r2SCAN+rVV10 predicts that HfO<sub>2</sub> in the tetragonal P42/nmc structure with Cd replacing 9.38% of the cations, charge-balanced by vacancies on 4.69% of the O sites (stress-free, one quasi-random Hf29Cd3O61 cell) (remark: the tetragonal cell is distorted, and is tetragonal only on average) has a crystallographic density of 10.147 g cm⁻³ and an effective polar phonon frequency ω<sub>eff</sub> of 236 cm^-1.
DFT (r2SCAN) gives Cr<sub>Al</sub> in zinc-blende AlAs (F-43m, cubic) a closest chromium–arsenic distance, charge state +1 of 2.44 Å, an off-centre displacement of the Cr atom at charge +1 of 0.07 Å, a closest chromium–arsenic distance, charge state 0 of 2.46 Å, an off-centre displacement of the Cr atom at charge 0 of 0.06 Å, a closest chromium–arsenic distance, charge state -1 of 2.48 Å and an off-centre displacement of the Cr atom at charge -1 of 0.01 Å.
B3LYP-D4/C-PCM predicts that acid hydrolysis of the Si–N bond of Si(NH<sub>2</sub>)<sub>2</sub>-NH in the Si(NH<sub>2</sub>)<sub>2</sub>NH(SiH<sub>2</sub>NH) ring (silicon nitride cluster model) with H<sub>3</sub>O⁺ in aqueous solution (3 further explicit waters, etchant at 1 mol/L, associative path) (remark: this method missed its lab check; probably overstates the barrier, as another protonated group would leave first; ωB97M-V's Si-N barriers are far below those from measured etch rates) has a G(top) − G(bottom) at 25 °C for the two points that set the ωB97M-V barrier of 12.9 kJ/mol.
DD-r2SCAN predicts that Zn<sub>Si</sub> in alpha-quartz SiO<sub>2</sub> (P3<sub>2</sub>21, trigonal) (net spin 1 μB at charge -1 and 0 μB at charge -2) (remark: such values missed their lab check) has a vertical photoluminescence energy for electron capture at charge -1 of 3.80 eV, a vertical optical transition energy for electron ionization at q = -2 of 7.02 eV, a vertical emission energy for radiative hole capture at charge state -2 of 3.56 eV and a vertical hole photoionization energy of the defect in charge state -1 of 6.78 eV.
hybrid DFT (HSE06) gives the (Ti<sub>In</sub>–v<sub>In</sub>) defect complex in c-In<sub>2</sub>O<sub>3</sub> (charge -1, spin 1/2, on the In site with 6 O at a mean 2.18 Å and the In site with 6 O at a mean 2.19 Å, about C1 symmetry, nucleus: In with 6 O at 2.10 to 2.27 Å, 2.27 Å from the atom with the most spin) (remark: this charge is never the stable one; the isotropic part lacks core polarization) a principal ¹¹⁵In hyperfine coupling constant of smallest magnitude of -118 MHz, an intermediate-magnitude principal value of the ¹¹⁵In hyperfine tensor of -119 MHz and a largest-magnitude principal value of the ¹¹⁵In hyperfine tensor of -122 MHz.
transition-state theory on optB88-vdW//r2SCAN+rVV10 predicts that the reaction EtOH → C2H5O* + H* (by C-H scission; EtOH = ethanol) on bare copper(111) (0.88 nm² cell, gas at 10 Pa) (remark: r2SCAN+rVV10 missed its lab check on sticking probabilities; assumes that the H is carried off; with estimated vibrations) has a log10 of the net rate per site in s⁻¹ at 150 °C, ignoring competing reactions of -8.1, a log10 of the net rate per site in s⁻¹ at 250 °C, ignoring competing reactions of -6.4, a log10 of the net rate per site in s⁻¹ at 350 °C, ignoring competing reactions of -5.2 and a log10 of the net rate per site in s⁻¹ at 450 °C, ignoring competing reactions of -4.3.
hybrid DFT (HSE06) gives Ge on Zr's site next to interstitial F in monoclinic ZrO2 (P21/c) (in its lowest form at each charge) (remark: not checked against measurements) a P<sub>min</sub> (q = -3, E<sub>F</sub> at VBM), lowest principal value of the elastic dipole tensor P<sub>ij</sub> (P > 0 for expansion) of 10.7 eV, an intermediate principal value of the elastic dipole tensor (positive = expansive) for charge state -3, Fermi level at the VBM of 13.0 eV and a largest elastic dipole eigenvalue at charge -3, Fermi energy at the valence-band maximum (positive if the lattice expands) of 24.3 eV.
rev-vdW-DF2//r2SCAN+rVV10 predicts that the etch step Cl2(g) → Cl (on a further Si) + Cl (on a further Si), with the surface's Ge-Si and Ge-Si parted (the first reaction of Cl2 near the Ge-Ge back bond of (*Ge)2(*SiH)GeH) on Si<sub>0.5</sub>Ge<sub>0.5</sub>(100)-(2×1) surface, each dimer atom capped by one H (1.22 nm² cell) (remark: r2SCAN+rVV10 missed its lab check on barriers; a lower path may exist; another bond may react more easily; one random arrangement of the alloy; the path was followed in a higher electronic state) has an intrinsic barrier from the adsorbed state of 0.10 eV, a ΔE<sub>TS</sub> (relative to the separated reactants) of -0.23 eV and a reverse barrier from an intermediate of 1.62 eV.
a collision-limit estimate on PBE0-D3(BJ) predicts that the gas-phase reaction SnMe(NH2)3 → Sn(NH2)3 + Me (remark: not checked against measurements) has a log10 of the upper-bound first-order rate constant (s⁻¹) in the high-pressure limit at 200 °C of -10.9, a log10 of the upper-bound first-order rate constant (s⁻¹) in the high-pressure limit at 300 °C of -5.9 and a log10 of the upper-bound first-order rate constant (s⁻¹) in the high-pressure limit at 400 °C of -2.3.
DFT (r2SCAN) predicts that an In atom (bonded to 5 O at 2.05 to 2.31 Å) in low-density a-InGaZnO<sub>4</sub> (ρ = 4.75 g/cm³) (defect-free, quenched sample 5) (remark: such values missed their lab check, which had only other elements; a learned potential made the glass) has a ¹¹⁵In C_Q of -267 MHz and an asymmetry η<sub>Q</sub> of the quadrupole coupling tensor of 0.79.
ωB97M-V//r2SCAN+rVV10 predicts that C<sub>2</sub>H<sub>6</sub> adsorption on Ge(100)-2×1 with a single H on each atom of every dimer (coverage 0.78 per nm², intact) (remark: not checked against measurements) has a ΔE<sub>ads</sub> (negative means binding) of -0.25 eV.
r2SCAN+rVV10 gives TiCl<sub>4</sub> adsorbed on the clean W(110) surface (coverage 0.88 per nm², intact) (remark: at best metastable, as a reacted form is lower in r2SCAN+rVV10) a shortest adsorbate–surface Ti–W distance of 2.70 Å, a shortest adsorbate–surface Cl–W distance of 2.50 Å and a largest Ti-Cl bond length change, adsorbed minus free molecule of 0.237 Å.
DFT (r2SCAN) gives an O atom (neighbours Ga at 1.82 Å (which has 4 O), Ga at 1.91 Å (4 O), Ga at 2.06 Å (6 O); 2.67 Å from the defect) at an O vacancy (charge 0; the missing O was bonded to 3 Ga; nearest metals Ga at 1.6 Å, Ga at 1.6 Å, Ga at 2.3 Å, Ga at 3.3 Å and Ga at 3.7 Å) in amorphous Ga-Zn mixed oxide with a molar Ga-to-Zn ratio of 5:1 (remark: such values missed their lab check; a learned potential made the glass) a NQCC C_Q for ¹⁷O of 5.43 MHz and an asymmetry η<sub>Q</sub> of the quadrupole coupling tensor of 0.37.
r2SCAN-D4//PBE0-D3(BJ) gives the gas-phase reaction InCl2(NHMe) → InHCl2 + HN=CH2 (remark: not checked against measurements) a one-step activation enthalpy at 298 K of 151.0 kJ/mol.
r2SCAN+rVV10 predicts that monoclinic (P21/c) HfO2 with Ba on 3.12% of the cation sites and compensating vacancies on 1.56% of the O sites (clamped to the polar phase's (001) plane at -3% biaxial strain, in its own lowest orientation, one quasi-random Hf31BaO63 cell) has a crystallographic density of 10.470 g cm⁻³ and an effective polar phonon frequency ω<sub>eff</sub> of 362 cm^-1.
HISS + transition-state theory with a kT/h prefactor gives an O vacancy near the interface of amorphous Al<sub>2</sub>O<sub>3</sub> on bixbyite In<sub>2</sub>O<sub>3</sub>(001) (1.2 Å into the amorphous Al2O3 from interface 1, total charge +1, reaction: H in the O vacancy → the vacancy + H on a nearby anion) (remark: one path at one site in one model; may include a change elsewhere in the stack; not checked against measurements) a log₁₀ of the forward reaction rate (s⁻¹) including zero-point energy at 125 °C of -5.2, a log₁₀ of the forward reaction rate (s⁻¹) including zero-point energy at 400 °C of 2.5, a log10 of the backward rate constant in s⁻¹, including ZPE correction, at 125 °C of 8.5 and a log10 of the backward rate constant in s⁻¹, including ZPE correction, at 400 °C of 10.5.
CCSD(T)//ωB97X-D3(BJ) gives the gas-phase abstraction NbCl5 + H → NbCl4 + HCl (remark: the same calculation in ωB97M-V missed its lab check on activation energies; its basis overbinds saddles with such heavy atoms, so the barrier is probably too low) a H(TS) − H(separated reactants) at 298 K on the doublet (S = 1/2) surface of 14.1 kJ/mol.
RPBE predicts that CF adsorbed on the clean RuAl(110) surface (coverage 1.00 per nm², reacted: split into C (on Al and Ru) and F (on Al and Ru), 1 C-F bond opened) (remark: the same calculation in r2SCAN+rVV10 missed its lab check; other products may be lower) has a reactive adsorption energy relative to the gas-phase molecule (negative = exothermic) of -5.52 eV.
scalar-relativistic CCSD(T) predicts that the Ti–Nb pair (neutral atoms, isolated) (lowest electronic state found, relative to the separate atoms) (remark: not checked against measurements; less sure, as one determinant describes the pair poorly) has an interatomic potential energy U(r) at r = 0.8 Å of 304.2 eV, an interatomic potential energy U(r) at r = 1.8 Å of -1.964 eV and an interatomic potential energy U(r) at r = 2 Å of -2.825 eV.
rev-vdW-DF2 gives AlMe3 adsorbed on bare Ru(0001) (coverage 0.99 per nm², intact) (remark: at best metastable, as a reacted form is lower in r2SCAN+rVV10) a shortest adsorbate–surface Al–Ru distance of 2.49 Å.
HSE06 ΔSCF on r2SCAN geometries gives the (Ge<sub>C</sub>–H<sub>i</sub>) defect complex in cubic diamond (C) (charge +1, atom: Ge with 4 C at 1.77 to 1.79 Å, part of the defect) (remark: such values missed their lab check) a Ge 2p core-level binding energy shift relative to substitutional Ge on the C site in charge state 0 of 0.95 eV.
LAK ΔSCF on r2SCAN geometries predicts that a Ga atom (neighbours O at 1.85, 1.92, 1.92 and 1.95 Å; H at 1.90 Å; nearest metal In at 2.99 Å; 1.9 Å from the defect) at interstitial H (charge -1; as H on metal; nearest metals Ga at 1.9 Å, In at 2.0 Å, Zn at 2.5 Å, In at 3.0 Å and In at 3.1 Å) in a-InGaZnO (In:Ga:Zn = 2:1:1) (remark: not checked against measurements; a learned potential made the glass; usually not the lowest form at this charge; without the cell's charged background, about 0.2 eV higher per unit of positive charge) has a Ga 2p binding energy relative to the average for gallium in the defect-free film of 0.09 eV.
DFT (r2SCAN) predicts that an In atom (bonded to 6 O at 2.15 to 2.23 Å) in amorphous In-Ga-Zn oxide (In:Ga:Zn = 5:1:3) (defect-free, quenched sample 1) (remark: such values missed their lab check, which had only other elements; a learned potential made the glass) has a ¹¹⁵In C_Q of -79 MHz and an asymmetry η<sub>Q</sub> of the quadrupole coupling tensor of 0.46.
PBEsol on r2SCAN geometries gives Fe<sub>Cu</sub> in CuAl<sub>2</sub> (I4/mcm, tetragonal) (rich limits set by the pure elements or spontaneous vacancies, ignoring other compounds) (remark: not checked against measurements) a defect formation energy of dissolved Fe, Cu-rich chemical potentials, bulk Fe reference of -0.27 eV and a defect formation energy of dissolved Fe, Al-rich chemical potentials, bulk Fe reference of -0.79 eV.
rev-vdW-DF2 on r2SCAN+rVV10 geometries predicts that one He atom in Si<sub>32</sub>P<sub>4</sub>O<sub>74</sub> supercell representing PSG with Si/P = 8 (remark: not checked against measurements; the glass is a bond-switching model) has an insertion energy at the most favorable site (from the gas phase, negative when bound, median across 5 cells) of -0.06 eV.
ωB97M-V//ωB97X-D3(BJ) predicts that the gas-phase dissociation RuOBr3 → RuBr3 + O (remark: not checked against measurements; unsure, as CCSD(T) disagrees) has a BDE(0 K) of 3.98 eV.
optB88-vdW on rev-vdW-DF2 geometries gives an ordered monolayer of the carboxylic acid C9H18O2 (R-COOH → RCOO* + H*, R = octyl, H* on a surface anion) on (-111) face of bare monoclinic HfO<sub>2</sub> (remark: not checked against measurements; a small difference, which magnifies errors) a ΔE per added molecule (2.29 → 4.58 molecules/nm², ΔE < 0 favorable) of -2.5 eV.
hybrid DFT (HSE06) gives Ru<sub>Ga</sub> in CuAu-I GaAlAs<sub>2</sub> (an ordered alloy) (remark: less sure for a partly filled d or f shell; a charge may not be stable) a (1-/2-) thermodynamic transition level above the valence band edge of 1.68 eV and a (1-/2-) thermodynamic transition level below the conduction band edge of 0.16 eV.
DFT (r2SCAN) gives a random bcc Mo0.833Re0.167 alloy an average Bader charge of Mo of 0.13 e and an average Bader charge of Re of -0.67 e.
DFT (LDA) gives wurtzite MgO with 3 Be for Mg in 16 formula units (one quasi-random cell, stress-free) (remark: not checked against measurements; the wurtzite cell's phonons weren't tested) an energy relative to the rock-salt phase of 66.7 meV per formula unit.
r2SCAN with semicore states predicts that a Zn atom (bonded to 4 O at 1.87 to 2.17 Å) in a-InGaZnO (In:Ga:Zn = 1:1:2) (defect-free, quenched sample 1) (remark: such values missed their lab check; a learned potential made the glass; the sign means little, as η is near 1) has a ⁶⁷Zn quadrupole coupling C_Q (eQV_zz/h) of 29.1 MHz.
PBE0-D3(BJ) gives the gas-phase reaction Ir(MeCp)(chd) → IrH(chd) + cyclo[C(CH2)CHCHCHCH] (chd: 1,3-cyclohexadiene) (remark: a bond opens before this saddle, over an unknown barrier) a magnitude of the imaginary frequency at the transition state of 570 cm^-1, a length of the breaking C-H bond in the transition state of 1.513 Å, a length of the breaking Ir-C bond in the transition state of 3.639 Å and a r(Ir···H) of the newly forming bond in the transition structure of 1.647 Å.